Computed values

K3Bi3SnO8 in R-3m | r2SCAN shifted to the HSE06 gap with spin–orbit coupling | RI at 589 nm (polarization ⊥ c) 2.39 | refractive index n_c at 589 nm 2.12
GdTeBr in #59 | r2SCAN+rVV10 shifted to the HSE06 gap | RI at 589 nm (along a) 2.66 | refractive index n along [010] at λ = 589 nm 3.00 | refractive index n_c at 589 nm 2.45
Pb4FeSb6S14 in P21/c | r2SCAN shifted to the HSE06 gap | refractive index n along [010] at λ = 589 nm 3.13 | RI at 589 nm (close to the ab-plane normal) 3.39 | refractive index at 589 nm in a direction 4° from the a axis 3.54
Ga4Se3 in #58 | r2SCAN shifted to the HSE06 gap | RI at 589 nm (along a) 3.97 | refractive index n along [010] at λ = 589 nm 3.97 | refractive index n_c at 589 nm 3.54
Ca3Mn2WO9 in #14 | r2SCAN+U shifted to the HSE06 gap | refractive index n along [010] at λ = 589 nm 2.29 | refractive index at 589 nm in a direction 5° from the a axis 2.80 | RI at 589 nm (close to the ab-plane normal) 3.08
CsYCdBr6 in P312 | r2SCAN+rVV10 shifted to the HSE06 gap | RI at 589 nm (polarization ⊥ c) 1.80 | refractive index n_c at 589 nm 1.78
CsClO2 in Cmcm | r2SCAN shifted to the HSE06 gap | RI at 589 nm (along a) 1.78 | refractive index n along [010] at λ = 589 nm 1.61 | refractive index n_c at 589 nm 1.53
Ge(BF4)2 in #12 | r2SCAN+rVV10 shifted to the HSE06 gap | refractive index n along [010] at λ = 589 nm 1.54 | refractive index at 589 nm in a direction 48° from the a axis 1.54 | n (λ = 589 nm, E at 27° to c) 1.59
Rb2LiCaCl5 in #36 | r2SCAN+rVV10 shifted to the HSE06 gap | RI at 589 nm (along a) 1.63 | refractive index n along [010] at λ = 589 nm 1.63 | refractive index n_c at 589 nm 1.62
KAsIF3 in #2 | r2SCAN shifted to the HSE06 gap | refractive index at 589 nm in a direction 53° from the a axis 1.70 | n (λ = 589 nm, E at 29° to c) 1.90 | refractive index for 589 nm light polarised at an angle of 14° to the b-axis 1.94
Li3LuP2 in #164 | r2SCAN shifted to the HSE06 gap | RI at 589 nm (polarization ⊥ c) 3.91 | refractive index n_c at 589 nm 4.23
Cs3Bi2UTe6 in #12 | r2SCAN+rVV10 shifted to the HSE06 gap | RI (λ = 589 nm, ⊥ ab plane) 2.88 | refractive index at 589 nm in a direction 18° from the a axis 3.05 | refractive index for 589 nm light polarised at an angle of 18° to the b-axis 3.09